Computed values

- Cd4Te7Zn3 [R3m, #160], Ag at the Cd position (site 1 of 4), substituted fraction x = 1/12: r2SCAN+D4 (remark: doubtful: it includes the strain energy of another functional's geometry) substitution energy 1.41 eV
- Pb5S3Se2 [Fmmm, #69], As at the S position (site 1 of 2), substituted fraction x = 1/9: LDA computed electronic gap between occupied and empty levels 0.000 eV
- CoPtZr4 [I422, #97]: EAM (force field) lowest zone-center optical phonon frequency (negative if imaginary) 78.58 cm^-1
- HfO5Y2(001) [Cmcm, #63], thickness t = 16.1 Å: r2SCAN ionization potential 4.55 eV
- AlGa2N2P [P63mc, #186], Si at the P position, substituted fraction x = 1/6: PBEsol electronic density of states near the Fermi level (within about 0.4 eV) 0.080 states/eV per atom
- FrTe2V(001) [C2/c, #15], thickness t = 5.6 Å: r2SCAN largest single-site spin moment (m_max) 2.190 μB
- AsBi2Ti6 [P31m, #157], neutral Bi vacancy, 27 atoms/cell: WC electronic density of states near the Fermi level (within about 0.4 eV) 1.027 states/eV per atom
- beta-zirconium monosilicide [Cmcm, #63], Ga at the Si position, substituted fraction x = 1/12: rev-vdW-DF2 electronic density of states near the Fermi level (within about 0.4 eV) 0.324 states/eV per atom